TASK on r²SCAN+rVV10 geometries gives a shorted capacitor of polar (Pca21) Hf0.5Zr0.5O2 (001) between Ta-ended TaN(111) electrodes (8 cation planes thick, ordered alloy, rock-salt TaN strained to fit the film, abrupt single-domain model, polarization counted from cubic fluorite, with 1/2 O removed for each outermost cation at its top interface, polarized toward the top interface) (remark: not checked against measurements; an electrode reconstructed) an electric field in the film perpendicular to the interfaces (positive in the polarisation direction) of -3.0 MV/cm. r²SCAN-D4/SMD//B3LYP-D4 predicts that the aqueous reaction with reactants Si(OH)2(OSiH3)(CH2NH2) and H2O and products Si(OH)3(CH2NH2) and SiH3(OH) (undissociated molecules at 1 mol/L in pure water, no explicit solvent) (remark: checked against only a few measurements) has a free energy of reaction ΔG_r (T = 25 °C) of 5.5 kJ/mol. r2SCAN gives an O atom (bonded to 3 Zn; 3.24 Å from the defect) at interstitial H (charge -1; as H on metal; nearest metals Zn at 1.6 Å, Zn at 1.7 Å, Zn at 3.2 Å, Zn at 3.2 Å and Zn at 3.2 Å) in a-InZnO (In:Zn = 1:2) (remark: not checked against measurements; a learned potential made the glass; usually not the lowest form at this charge; without the cell's charged background, about 0.2 eV higher per unit of positive charge; with the core hole its sign may differ) an initial-state O 1s core-level shift (CLS) from the mean O binding energy in the defect-free film of -0.42 eV and a change in the atom's initial-state O 1s binding energy on introducing the defect of -0.03 eV. ωB97M-V//ωB97X-D3(BJ) predicts that gaseous WCl5(NHtBu) (name: (tert-butylamido)pentachlorotungsten) (remark: not checked against measurements; far from the other functionals) has an EA (vertical) of 3.71 eV, an adiabatic electron affinity of 3.98 eV and a VDE of the anion of 4.17 eV. r²SCAN+rVV10 predicts that reconstructed F/NH-containing amorphous Si3N4 with 3.4 nm⁻² of adsorbed HF (1.16 nm² cell) (remark: a rebuilt layer, which a real surface needn't reach; one patch of a glass that a learned potential made) has a ⟨q_Bader⟩, added H, CN_N = 1 of 0.43 e and a mean length of the H-N bonds formed by added H with N coordination number 1 of 1.016 Å. r2SCAN gives an O atom (bonded to 3 In; 3.84 Å from the defect) at an O vacancy holding two H (charge 0; as two H on metals; the missing O was bonded to 2 In and 1 Zn; nearest metals Zn at 1.9 Å, In at 2.2 Å, In at 2.4 Å, Zn at 3.2 Å and In at 3.4 Å) in a-InZnO (In:Zn = 5:1) (remark: not checked against measurements; a learned potential made the glass; the structure isn't a minimum in HSE06; with the core hole its sign may differ) an initial-state O 1s core-level shift (CLS) from the mean O binding energy in the defect-free film of -0.19 eV and a change in the atom's initial-state O 1s binding energy on introducing the defect of -0.10 eV. HSE06 predicts that a pair made of Al-site Ca and Al-site Ti in wurtzite aluminium nitride (in its lowest form at each charge) (remark: not checked against measurements) has a lowest principal value of the elastic dipole tensor for q = -1, E_F = E_VBM (positive = expansive) of 11.2 eV, a second-largest principal value of the elastic dipole tensor P_ij at q = -1 with the Fermi level at the valence band edge (positive sign for expansion) of 30.2 eV and a largest principal value of the elastic dipole tensor in charge state -1 with the Fermi level at the VBM (positive for lattice expansion) of 30.4 eV. ωB97X-D3(BJ) predicts that gas-phase CH3OH activation by Pt(CH3)2(CO) through oxidative addition to yield PtH(CH3O)(CH3)2(CO) has an activation entropy ΔS‡ at 298 K and 1 bar for the singlet pathway from isolated reactants of -171.9 J/(mol K) and a ZPE(TS) − ΣZPE(isolated reactants) for the singlet path of -5.0 kJ/mol. RPBE on rescaled r²SCAN geometries predicts that the B–vacancy complex in wolfram (Pm-3n) (the lowest of the inequivalent W sites, B next to 8 W) (remark: not checked against measurements) has a ZPE-uncorrected E_bind(B_i–vacancy) with attraction taken as positive of 2.98 eV and a B–vacancy binding energy (relative to interstitial B, positive for attraction, with r2SCAN ZPE correction) of 3.03 eV. HSE06-D3(BJ)//r²SCAN+rVV10 predicts that the ligand transfer F* + AlCl(CH3)2 → CH3* + AlFCl(CH3), which hands CH3 to a top Sc atom (originally bonded to 5 F; already with 2 CH3 in place of as many F) on ScF3(100) at its fivefold site (1.62 nm² cell) (remark: r2SCAN+rVV10 missed its lab check on barriers; a lower path may exist) has a forward activation barrier starting from the adsorbed reactant of 2.72 eV and an energy of the TS referenced to the separated reactants of 0.35 eV. DD-PBE0 on HSE06 geometries predicts that a pair made of Zn-site Cu and a vacancy on the O sublattice in wurtzite zinc monoxide (P63mc) (charge 0, spin 1/2, about Cs symmetry, nucleus: Zn with 3 O at 2.01 Å, 3.03 Å from the atom with the most spin, mean of 2 alike) (remark: this charge is never the stable one) has a ⁶⁷Zn electric quadrupole coupling e²qQ/h of 3.45 MHz and an atomic spin population (Voronoi partitioning) of -0.003 electrons. r²SCAN with HSE06 band edges gives Y on Mg's site in MgZn7Se8 (F-43m) (an ordered alloy, in the growth that favours it most, with chemical potentials relative to the elements of -2.95 eV for Y and -1.24 eV for Mg) (remark: not checked against measurements) a ΔE_f(q = +1) with the Fermi energy at the VBM of -0.30 eV, a ΔE_f(q = -1) with the Fermi energy at the VBM of 5.30 eV and a ΔH_f (E_F = E_VBM + E_g/2) of 0.95 eV.